With r²SCAN+rVV10, we obtain for a shorted capacitor of wurtzite Al0.67Sc0.33N (0001) between Al(111) electrodes (8 cation planes thick, ordered alloy with zigzag chains of the rarer cation, fcc Al strained to fit the film, abrupt single-domain model, polarized from bottom to top, with one N moved from the film's outermost layer into the electrode at the bottom interface, one per 55 Å², neutral cell) (remark: not checked against measurements; an electrode reconstructed) a distance from the vacancy to the nearest Sc atom after relaxation of 2.17 Å, a distance from the vacancy to the nearest N atom after relaxation of 2.98 Å, a distance from the vacancy to the nearest Al atom after relaxation of 1.77 Å, a distance from the moved N to the nearest N (after relaxation) of 2.93 Å and a nearest Al distance from the moved N, relaxed geometry of 1.87 Å.
Calculations on a Ru interstitial (Ru_i) in hexagonal MoTe2 with r²SCAN+rVV10 with HSE06 band edges (remark: a lower state may be missing; a charge may not be stable) yield a minimum stable charge state of -2 e.
Calculations on Al-site As (AsAl) in α-Al2O3 (N↑ − N↓ equivalent to 1 μB at q = +1 and 0 μB at q = 0) with HISS (remark: one charge is never the lowest (negative U); such barriers missed their lab check, and real ones can be far lower) yield a classical activation energy for electron capture at charge +1, from the CC diagram of 1.64 eV, a ΔEb for e⁻ capture (Marcus), initial charge state +1 of 2.09 eV, an Eb,p (classical, CC diagram, q = 0 before capture) of 1.41 eV and a Marcus barrier for hole capture in charge state 0 of 0.87 eV.
With TASK on r²SCAN geometries, we obtain for InN:Ge (P6₃mc) with [Ge] = 4.5×10²⁰ cm⁻³ (1.39% of In sites) (periodic charge-neutral doping, pristine r2SCAN lattice constants, SOC not included) (remark: not checked against measurements) a band velocity at the Fermi surface normalized to the undoped band's (corrected for the dopant array's band folding) of 1, a retained spectral weight (unfolded band, Fermi surface) of 98 %, a Ge character of the band at the Fermi surface of 0.6 % and a fraction of the band on the replaced host atom prior to doping, at the Fermi surface of 0.5 %.
With HSE06 hybrid DFT, we obtain for an In DB (neighbors: 2 As, 1 O) near the Al2O3/InAs(001) interface (In-terminated InAs) (site in InAs, distance to interface 2 = 0.5 Å, lower (001) face terminated by cations, next to Al2O3) (remark: one site in one model; one charge is only metastable; a charge may be bound only by the small cell; this method failed its lab check on Si and SiC) an ε(0/-1) − E_VBM, InAs of 1.31 eV, a (0/-1) charge transition level below the CBM of InAs of -1.06 eV, a (0/-1) charge transition level above the a-Al2O3 VBM of 3.13 eV and a conduction band minimum of amorphous Al2O3 minus the (0/-1) charge transition level of 2.31 eV.
Calculations on Li_i at the 30° Shockley partial in Si [Fd-3m, No. 227] (Burgers vector 1/6⟨112⟩, line along ⟨110⟩, glide plane (111), core structure: glide set, with its core atoms paired along the line, one defect per 15.4 Å of line) with HSE06 on r²SCAN geometries (remark: not checked against measurements) yield a thermodynamically stable defect charge state at the core, midgap Fermi level of 1 e and a most stable charge state in the bulk with the Fermi level at mid-gap of 1 e.
With B2GP-PLYP-D3(BJ)//ωB97X-D3(BJ), we obtain for the gas-phase dissociative ionization e⁻ + NbF5(OMe2) → NbF5 + Me2O⁺ + 2 e⁻ (remark: not checked against measurements) a thermodynamic threshold energy at 0 K of 10.88 eV.
Calculations on V adatom on a free-standing 1H-WSe2 monolayer with a nearest-neighbour Se divacancy in the top layer (relaxed adsorption configuration, approached from below) with r²SCAN+rVV10 (remark: this method missed its lab check) yield a z coordinate relative to the sheet's mid-plane of -3.08 Å.
Calculations on the reaction 1/2 H2(g) → H(surface) on initially clean Mo(100) after adsorption of 15.2 H atoms per nm² (surface unit cell of 0.79 nm²) with RPBE//r²SCAN+rVV10 (remark: r2SCAN+rVV10 missed its lab check; r2SCAN+rVV10's magnetism here may be an artefact) yield a mean differential reaction energy over the range from zero to this coverage of -0.48 eV and a mean ΔE_rxn from 10.1 nm⁻² up to this coverage of -0.44 eV.
With DFT (PBEsol), we obtain for gold as a solute on the (111) face of Cu [Fm-3m, No. 225] (Au dopant occupying a surface Cu lattice site in the middle of the terrace, one dopant per 7.6 Å step length, non-reconstructed (332) vicinal slab, 11.7 Å terraces, close-packed B-step with a triangular microfacet) a vertical distance above the unrelaxed terrace plane of 0.16 Å and a nearest Au–Cu separation of 2.57 Å.
Calculations on Si on Ti's site in RuTi [Pm-3m] with optB86b-vdW on r²SCAN geometries (remark: not checked against measurements) yield a heat of solution of silicon (references: bulk Si and bulk Ti) of -0.17 eV.
With ωB97M-V//r²SCAN+rVV10, we obtain for the etch step CH3F(g) → CH3 (on 1 P) + F (on 1 In) (CH3F breaking its C-F bond) on bare InP(110) (1.47 nm² cell) (remark: not checked against measurements) a pre-reaction adsorption energy, negative for a bound state of -0.51 eV and an energy of reaction, separated reactants to product of -1.57 eV.
Calculations on one H2O molecule in amorphous La2Si2O7 (at one cell's bottleneck, centred 1.57 Å from the nearest atom of the undisturbed glass, closest contact H to O 1.39 Å) with r²SCAN on r²SCAN+rVV10 geometries (remark: not checked against measurements; a learned potential made the glass; bonds of the glass change; for the intact gas, which may also react with the glass; what the saddle joins is unconfirmed; the barrier is only a lower bound for its path; a lower path may be missing) yield a permeation barrier (highest point on the lowest-barrier path through the glass, relative to the free gas) of 0.97 eV and an Ea for diffusion (highest transition state on the easiest route through the glass vs. the most stable site) of 1.84 eV.
Calculations on substitutional F on the N site near the interface of Al2O3 on GaN(0001) (Ga-face GaN(0001)/Al2O3, interface no. 1, 0.4 Å on the GaN side) with HSE06 hybrid DFT (remark: one site in one model; one charge is only metastable; includes a wider rearrangement of the stack; this method missed its lab check) yield an ε(0/-1) − E_VBM, GaN of 3.70 eV and an ε(0/-2) − E_VBM, GaN of 3.35 eV.
Calculations on the first intermediate in the aqueous cleavage of the Si-Si bond of SiF3-SiH2OH (a cluster model of silicon) by water (3 further explicit waters, in pure water, associative path; at this point: adduct) with ωB97M-V/SMD//B3LYP-D4 yield a WBI(Si–Si_leaving) of 0.86, an IAO charge on the central Si atom of 1.62 e, an IAO charge on the leaving Si of 0.73 e and a Wiberg bond index of the newly formed Si–O bond of 0.66.
Calculations on Ge on Al's site next to Si on Al's site in wurtzite AlN [P63mc] (charge -1, spin 1/2, about Cs symmetry, nucleus: Al with 4 N at 1.83 to 1.95 Å, 3.24 Å from the atom with the most spin, mean of 2 alike) with PBEsol on HSE06 geometries (remark: this charge is never the stable one; the isotropic part lacks core polarization) yield a ²⁷Al isotropic hyperfine coupling constant of 10.6 MHz and an axial part b of the aluminum-27 hyperfine interaction (A∥ = A_iso + 2b) of 0.65 MHz.
With r2SCAN meta-GGA, we obtain for a Zn atom (bonded to 5 O; to 4 O without the defect; 2.41 Å from the defect) at interstitial H (charge +1; as a hydroxyl; nearest metals Zn at 2.4 Å, Zn at 2.4 Å, Zn at 2.5 Å, In at 2.7 Å and Zn at 2.8 Å) in In-Ga-Zn oxide (amorphous, 1:1:2 metal atomic ratio) (remark: not checked against measurements; a learned potential made the glass; includes a lasting rearrangement of the glass; without the cell's charged background, about 0.2 eV higher per unit of positive charge; with the core hole its sign may differ) an initial-state Zn 1s core-level binding energy shift relative to the Zn average in the defect-free film of -0.25 eV and a defect-induced initial-state shift in the Zn 1s binding energy of the same atom of -0.15 eV.
With r2SCAN meta-GGA, we obtain for an O atom (bonded to 4 Zn; 3.50 Å from the defect) at interstitial H (charge +1; as a hydroxyl; nearest metals Ga at 2.4 Å, Ga at 2.5 Å, Zn at 2.8 Å, In at 3.4 Å and Zn at 3.5 Å) in amorphous In-Ga-Zn oxide (In:Ga:Zn = 1:3:6) (remark: such values missed their lab check; a learned potential made the glass) a C_Q(¹⁷O) of 1.27 MHz and a quadrupolar asymmetry parameter ηQ of 0.47.
With r²SCAN on HSE06 geometries, we obtain for Ga-site Rh (RhGa) in hexagonal GaN (charge 0, spin 1, about C3v symmetry, nucleus: Ga with 4 N at 1.92 to 1.95 Å, 3.22 Å from the atom with the most spin, mean of 6 alike) (remark: the isotropic part lacks core polarization; in a test radical the isotropic part was over 25% off the all-electron value) a Fermi contact term for ⁶⁹Ga of 3.61 MHz and a dipolar hyperfine coupling T(⁶⁹Ga) (A∥ = A_iso + 2T) of -1.17 MHz.
Calculations on the S-C pair (SO–CO) in monoclinic HfO2 [P2_1/c, No. 14] (charge +1, spin 1/2, on the O site with 3 Hf at a mean 2.08 Å and the O site with 3 Hf at a mean 2.08 Å, about C1 symmetry, nucleus: Hf with 6 O at 2.04 to 2.23 Å and 1 C at 2.37 Å, 2.37 Å from the atom with the most spin) with PBEsol on HSE06 geometries yield a N↑ − N↓ in the atom's Voronoi cell of 0.041 electrons.
Calculations on a •As≡Ga2Al dangling bond with an added Cl, near the Al2O3/GaAs(001) interface with As termination (depth 1.0 Å in GaAs from interface 2, between its lower As-terminated (001) face and Al2O3) with HISS (remark: one site in one model; shallow levels aren't counted; a lower structure may be missing; the passivant also bonds to other atoms) yield a charge state stable throughout the band gap of GaAs of 0.00 e.
Calculations on the gas-phase ligand-exchange reaction TaI5 + SiCl4 → TaClI4 + SiCl3I with transition-state theory with Eckart tunneling on ωB97M-V//ωB97X-D3(BJ) (remark: not checked against measurements) yield a log10 rate constant (cm3 molecule-1 s-1, 100 °C, high-P limit) of -29.0, a log10 rate constant (cm3 molecule-1 s-1, 200 °C, high-P limit) of -26.1, a log10 rate constant (cm3 molecule-1 s-1, 300 °C, high-P limit) of -24.2 and a log10 rate constant (cm3 molecule-1 s-1, 400 °C, high-P limit) of -22.9.
Calculations on the aqueous equilibrium [Pb(C2H5O7P2)(H2O)3]⁻ ⇌ [Pb(C2H4O7P2)(H2O)]²⁻ + 2 H2O + H⁺ (ligand, in any protonation state: 1-hydroxyethane-1,1-diphosphonate) with LC-ωPBE-D3(BJ)/SMD//B3LYP-D4 with no outer waters and a literature proton hydration energy (remark: the same calculation in ωB97M-V/SMD missed its lab check; the method's mean absolute error on like measurements is 4.1 log units) yield a −log Ka at 25 °C of 4.9.
With r²SCAN+rVV10, we obtain for the etch step (*Ge)2(*GeH)Ge(OH) + HF(g) → (*Ge)(*GeH)GeF(OH) + *GeH (HF breaking the Ge-Ge back bond) on Ge(100)-(2×1):H with one H per dimer atom (1.28 nm² supercell) (remark: its k-points omit Γ, so the gap may be too wide) a HOMO level of the slab before the etch step (E_vac = 0) of -4.93 eV and a lowest unoccupied level of the slab relative to the vacuum level before reaction of -3.55 eV.